InGa₅As₃Sb₃ [Pmm2], neutral arsenic-site vacancy (site 3 of 3), supercell size: 24 atoms, reference: pure elements; MS0 (remark: doubtful: it includes the strain energy of another functional's geometry); formation enthalpy 3.16 eV
NbCrNi₁₄ [P4/mmm], neutral niobium antisite on the nickel site (site 5 of 5), supercell size: 32 atoms, reference: pure elements; BEEF-vdW (remark: doubtful: it includes the strain energy of another functional's geometry); formation enthalpy 0.31 eV
Cd₂ZnS₂Se [Cm], neutral selenium-site vacancy (site 2 of 2), supercell size: 24 atoms, reference: pure elements; rev-vdW-DF2 (remark: doubtful: it includes the strain energy of another functional's geometry); formation enthalpy 2.05 eV
La2RhAl4Ge2 [C2/m], neutral H interstitial, 36-atom cell, from the pure elements; DFT-r2SCAN; formation enthalpy -0.67 eV